Formula & System & Theory & Remark & Result \\
\hline
clean Si(001)-2x1 & reaction Ge2H6(g) → Ge2H5* + H* (dissociative adsorption) at neighbouring atoms of two dimers in one row (bare Si and bare Si), slab model with a 2.36 nm² lateral cell & HSE06-D3(BJ)//r2SCAN+rVV10 & r2SCAN+rVV10 missed its lab check on barriers & ΔE‡ (from the adsorbed state) 0.29 eV; apparent barrier referenced to separated reactants -0.63 eV; Ea,rev 1.91 eV; overall kinetic barrier (largest cumulative energy climb between any state and a later one) 0.29 eV \\
amorphous SiO2 with 4.1 OH per nm² & reaction O-H* + Ru(EtCp)(NC4H4) → O-Ru(NC4H4)* + EtCpH (Ru(EtCp)(NC4H4) = (ethylcyclopentadienyl)(pyrrolyl)ruthenium), 1.45 nm² cell & r2SCAN+rVV10 & this method missed its lab check on barriers; a lower path may exist; one patch of a glass that a learned potential made; the adsorbed and transition states count from slightly different forms of the surface; the reference surface relaxed to a lower form; the slab has a lower form & barrier height measured from the adsorbed state 1.91 eV \\
clean IrO₂(110) & etch step ClF3(g) → ClF (near the surface, with no covalent bond to it) + 2 F (each on 1 Ir) (ClF3 breaking its Cl-F bond), periodic surface cell, 1.20 nm² in area & r2SCAN+rVV10 & not checked against measurements; no saddle was found & barrier height measured from the initial state of the reaction path 0.00 eV \\
amorphous HfO2 with 6.7 OH per nm² & reaction MeSH → SMe* + H* (by S-H scission; MeSH = methanethiol), 1.19 nm² cell & optB88-vdW//r2SCAN+rVV10 & r2SCAN+rVV10 missed its lab check on barriers; one patch of a glass that a learned potential made; other bonds change too & barrier height measured from the adsorbed state 0.49 eV; transition-state energy referenced to the reactants at infinite separation -0.39 eV \\
amorphous TiO2 with 4.1 OH per nm² & reaction O-H* + MoOF4 → O-MoOF3* + HF, 1.46 nm² cell & ωB97M-V//r2SCAN+rVV10 & r2SCAN+rVV10 missed its lab check on barriers; one patch of a glass that a learned potential made & barrier height measured from the adsorbed state 0.72 eV; transition-state energy referenced to the reactants at infinite separation -0.71 eV \\
TiN(111) terminated by a full O overlayer where the next N plane would sit, with one H per three O & reaction O-H* + MoCl5 → O-MoCl4* + HCl at a full inhibitor layer of trimethoxy(propyl)silane (bound by Si(nPr)(OMe)3 + H* → SiC5H13O2* + CH4O; 1.8 per nm²), 1.62 nm² of surface per supercell & r2SCAN+rVV10 & not checked against measurements; from a constrained structure, not a true saddle; the adsorbed precursor is ionized, so this holds only at about one per cell & barrier height measured from the adsorbed state 0.92 eV \\
Cl-covered Si(001)-2×1 & reaction GeH4(g) + Cl* → H* + GeH3Cl(g) (exchange with a surface group; the two bonds swap partners) at a surface Ge atom next to Ge, 2.36 nm² cell & rev-vdW-DF2//r2SCAN+rVV10 & not checked against measurements & ΔE‡ (from the adsorbed state) 1.30 eV; apparent barrier referenced to separated reactants 1.17 eV; reverse activation barrier measured from the adsorbed final state 1.07 eV; ΔE‡_overall, largest rise from any state to a subsequent one, desorption step included 1.30 eV \\
clean Cu₂O(111) & ligand transfer O* + SF4 → O-SF3* + F*, which hands F to a top Cu atom (originally bonded to 1 O), periodic surface cell, 1.24 nm² in area & rev-vdW-DF2//r2SCAN+rVV10 & not checked against measurements; a barrierless path may exist; much of the barrier may be the way back from a partly reacted state & barrier height measured from the adsorbed state 0.67 eV; energy of the TS referenced to the separated reactants -0.18 eV \\
β2 phase of the otherwise clean GaAs(001)-(2×4) surface & reaction Ga(CH3)2* → GaCH3* + CH3* (decomposition of an adsorbed fragment; the group's CH3 moves to a surface Ga atom that is two bonds from its site, and its Ga atom bonds to a surface As atom that is bonded to its site) at a threefold atom at the trench's edge and the dimer atom that it bears (Ga-CH3 and As-Ga(CH3)2), slab model with a 2.55 nm² lateral cell & r2SCAN+rVV10 & this method missed its lab check on barriers; the surface rearranged as it relaxed & activation energy 1.20 eV; Ea,rev 0.85 eV \\
amorphous Al₂O₃ with 7.2×10¹⁴ OH/cm² & reaction O-H* + MoO2Br2 → O-MoO2Br* + HBr, 1.11 nm² of surface per supercell & optB88-vdW//r2SCAN+rVV10 & r2SCAN+rVV10 missed its lab check on barriers; includes a surface proton's move; one patch of a glass that a learned potential made; other bonds change too; the slab has a lower form & barrier height measured from the adsorbed state 0.69 eV \\
biaxially strained GaN(101̄0) (+3.0% in plane, otherwise clean) & reaction H* + H* → H2(g) (recombinative desorption) at two bonded surface atoms (Ga-H and N-H), slab model with a 1.40 nm² lateral cell & r2SCAN+rVV10 & this method missed its lab check on barriers & activation energy 2.39 eV; reverse activation barrier measured from the adsorbed final state 0.65 eV \\
β-Si₃N₄ (0001) surface with NH₂ and NH densities of 6.0 and 6.0 nm⁻², respectively & reaction Hf-N-H* + AlMe3 → Hf-N-AlMe2* + CH4 (next cycle's ligand exchange; following N-H* + HfCl4 → N-HfCl3* + HCl and then N-HfCl3* + NH3 → N-HfCl2(NH2)* + HCl and then N-HfCl2(NH2)* + NH3 → N-HfCl(NH2)2* + HCl and then N-HfCl(NH2)2* + NH3 → N-Hf(NH2)3* + HCl; the grafted Hf is bonded to one N and two NH2 of the surface), slab model with a 1.50 nm² lateral cell & ωB97M-V//r2SCAN+rVV10 & r2SCAN+rVV10 missed its lab check on barriers & ΔE‡ (from the adsorbed state) 1.42 eV; apparent barrier referenced to separated reactants -0.51 eV; reverse activation barrier measured from the adsorbed final state 1.98 eV \\
bare W(110) & reaction HBpin → B(pin)* + H* (HBpin = pinacolborane), 1.13 nm² cell & rev-vdW-DF2//r2SCAN+rVV10 & r2SCAN+rVV10 missed its lab check on barriers & barrier height measured from the adsorbed state 0.09 eV; transition-state energy referenced to the reactants at infinite separation -1.76 eV \\
clean Ge(001)-(2×1) surface, εxx = εyy = −3.0% & reaction Ge2H6(g) → GeH3* + GeH3* (dissociative adsorption; the two halves go to facing atoms of two dimer rows) at whichever two nearby dimer atoms give the lowest path (bare Ge and bare Ge), slab model with a 2.41 nm² lateral cell & RPBE//r2SCAN+rVV10 & r2SCAN+rVV10 missed its lab check on barriers & ΔE‡ (from the adsorbed state) 0.83 eV; apparent barrier referenced to separated reactants 1.04 eV; Ea,rev 1.54 eV; overall kinetic barrier (largest cumulative energy climb between any state and a later one) 1.04 eV \\
clean Mo(110) & reaction Mo(NtBu)2(NMe2)2 → C12H29MoN4* + H* (by C-H scission; Mo(NtBu)2(NMe2)2 = bis(tert-butylimido)bis(dimethylamido)molybdenum), 1.54 nm² of surface per supercell & RPBE//r2SCAN+rVV10 & r2SCAN+rVV10 missed its lab check on barriers; a lower path may exist & barrier height measured from the adsorbed state 0.80 eV; transition-state energy referenced to the reactants at infinite separation 0.40 eV \\
bare Co(0001) & reaction Zr(NMe2)4 → Zr(NMe2)3* + NMe2* (Zr(NMe2)4 = tetrakis(dimethylamido)zirconium), 0.84 nm² cell & r2SCAN+rVV10 & this method missed its lab check on barriers; crowded by its periodic images & barrier height measured from the adsorbed state 0.37 eV; transition-state energy referenced to the reactants at infinite separation -2.38 eV \\